PBE run on cubic perovskite SrZrO3, at 5 GPa finished: electron band mass = 0.50 m0
LDA run on Sc2GeSb2Se7 (space group P-3m1), +1.5% biaxial strain in the (0001) plane finished: electron band mass = 0.23 m0
PBE run on SnWO5 (space group Pm), -0.8% biaxial strain in the (001) plane (remark: doubtful) finished: electron band mass = 0.63 m0
GFN1-xTB (tight binding) run on SnSi7C8 (space group Cm), -3% uniaxial strain along [001] (remark: doubtful) finished: electron band mass = 0.61 m0
BLYP run on ThTi2O6 (space group C2/c), +1% uniaxial strain along [010] finished: electron band mass = 3.20 m0
PBEsol run on YAlO3 (space group Imma), +1% biaxial strain in the (001) plane finished: electron band mass = 0.80 m0
PBEsol run on Ga6PAs5 (space group P3m1), on the lattice of Al6PAs5 finished: electron band mass = 0.03 m0
GFN1-xTB (tight binding) run on Mo2S3Se (space group P-3m1), +3% biaxial strain in the (0001) plane (remark: doubtful: it relaxed to a cell whose proportions differ from the given one's by over 8%) finished: electron band mass = 0.84 m0
mBJ run on KBiTi2O6 (space group Fm-3m) finished: electron band mass = 0.35 m0
WC run on In3AlP4 (space group P-43m), +2.4% biaxial strain in the (001) plane finished: electron band mass = 0.09 m0
PBE run on WO3 (space group Cmcm), -3% uniaxial strain along [100] finished: electron band mass = 0.36 m0 [measured: unstrained WO3 (P21/c): electron mass 0.9 m_e (298 K, approximate value)]
mBJ run on PbWO5 (space group Pm) finished: electron band mass = 0.46 m0